1. CH3CCHC* on Si-terminated HfSi(210) (cell axes b < c < a): r2SCAN+rVV10//rev-vdW-DF2 (remark: the same calculation in rev-vdW-DF2 missed its lab check) formation energy (against CH4(g) and H2(g)) 4.13 eV
2. a-SiO2 (4.1 OH/nm²), surface O atom (bonded to H and Si, and to B of the adsorbate; donating an H bond to O; 0.2 Å below the adsorbate-free surface's top heavy atom) beside intact adsorbed BCl3, coverage = 0.69/nm2: HSE06 ΔSCF on r2SCAN+rVV10 geometries (remark: its lab check passed, but had no case like this; one small patch, and a learned potential made the glass; the surface is metastable, as it has a lower form) core-level O 1s binding energy (from the vacuum level of the adsorbate-free surface, calibrated to one measured line) 539.69 eV, core-level O 1s binding-energy shift (relative to the substrate's own line) 1.52 eV
3. clean Ru(0001), reaction CH3O3S* → CH3O2S* + O* at a full inhibitor layer of methanesulfonic acid (bound by MeSO3H → CH3SO3* + ½ H2; 5.7 per nm²), slab cell with a surface area of 1.57 nm²: optB88-vdW//r2SCAN+rVV10 (remark: r2SCAN+rVV10 missed its lab check on layers' densities and losses; the products may lie far above their lowest places) reaction energy (to the adsorbed products) 1.12 eV
4. H-terminated Si(100)-(2×1), one H per surface dimer atom, reaction Si-H* + RuCpEt(CO)2 → Si-Ru(C5H5)(CO)2* + C2H6 (RuCpEt(CO)2 = dicarbonyl(cyclopentadienyl)(ethyl)ruthenium), 1.18 nm² supercell, gas pressure 10 Pa: transition-state theory on r2SCAN+rVV10 (remark: this method missed its lab check on sticking probabilities; a lower path may exist; with estimated vibrations) log10 of the net rate per site in s⁻¹, ignoring competing reactions (150 °C) -18.8, log10 of the net rate per site in s⁻¹, ignoring competing reactions (250 °C) -15.3, log10 of the net rate per site in s⁻¹, ignoring competing reactions (350 °C) -12.8, log10 of the net rate per site in s⁻¹, ignoring competing reactions (450 °C) -11.0
5. model native oxide of Mo: a-MoO3, 4.1 OH nm⁻², reaction O-H* + MoO2Cl2 → O-MoO2Cl* + HCl at a full inhibitor layer of 3-hexyne (bound by hexyne + H* → C6H11*; 2.7 per nm²), 1.46 nm² supercell, gas pressure 10 Pa: transition-state theory on optB88-vdW//r2SCAN+rVV10 (remark: not checked against measurements; from a constrained structure, not a true saddle; one patch of a glass that a learned potential made; the products lie above the transition state; the separated products may be too high; with estimated vibrations) log10 of the net rate per site in s⁻¹, ignoring competing reactions (250 °C) -1.7, log10 of the net rate per site in s⁻¹, ignoring competing reactions (400 °C) -1.4, log10 of the net rate per site in s⁻¹, ignoring competing reactions (550 °C) -1.3
6. low-density a-InGaZnO4 model with ρ = 4.75 g·cm⁻³, O atom (bonded to 2 In, 1 Ga and 1 Zn at 1.81 to 2.41 Å), quenched structure 8, no defects: HSE06 on r2SCAN geometries (remark: such values missed their lab check; a learned potential made the glass) quadrupole coupling C_Q of ¹⁷O -3.58 MHz
7. the reaction MoOI3* → MoOI2* + I* on Mo(110) precovered with 14.3 Si per nm², 1.12 nm² cell: rev-vdW-DF2 (remark: this method missed its lab check on clean surfaces' barriers) activation barrier from the adsorbed reactant 0.43 eV, energy of the transition state less that on the clean surface, both relative to the gas 4.03 eV
8. F_i at the fcc Cu asymmetric Σ75 (3 -4 0)/(2 -11 10) GB (52.2° misorientation), site at rank 1 of 62 in descending stability according to a machine-learned interatomic potential, solute atoms per area 1.04 nm⁻²: PBEsol + Landauer transport (remark: the same calculation in r2SCAN missed its lab check on pure metals' clean boundaries) specific resistance added to the clean boundary's 0.066 fΩ m², specific resistance 0.261 fΩ m², mean electron reflection probability 23.4 %, Landauer conductance per area 0.8957 ×10¹⁵ S/m²
9. the gas-phase dissociative electron attachment e⁻ + BH2Me → BH2⁻ + CH3: ωB97M-V//ωB97X-D3(BJ) (remark: not checked against measurements; a ground state's spin is unsure) thermochemical threshold energy at 0 K 4.30 eV
10. amorphous In-Ga-Zn oxide (In:Ga:Zn = 10:1:1), O atom (bonded to 3 In; 3.02 Å from the defect) at an O vacancy holding one H (charge +1; as H on metal; the missing O was bonded to 2 In and 1 Ga; nearest metals Ga at 2.0 Å, In at 2.4 Å, In at 2.7 Å, In at 3.1 Å and In at 3.3 Å): r2SCAN meta-GGA (remark: not checked against measurements; a learned potential made the glass; without the cell's charged background, about 0.2 eV higher per unit of positive charge; with the core hole its sign may differ) initial-state O 1s binding-energy shift (relative to its element's mean in the defect-free film) 0.31 eV, initial-state O 1s binding-energy shift (relative to the same atom without the defect) 0.29 eV
11. gaseous ZrI2, name: zirconium diiodide: CCSD(T)//ωB97X-D3(BJ) (remark: not checked against measurements; probably a little low, as the bonds to iodine come out too short) vertical electron affinity 1.58 eV
12. GeH4 on β-Si3N4(0001) with surface coverages of 6.0 NH2/nm² and 6.0 NH/nm², 0.67 intact molecules per nm²: r2SCAN+rVV10 (remark: not checked against measurements) adsorption energy (negative if bound) -0.23 eV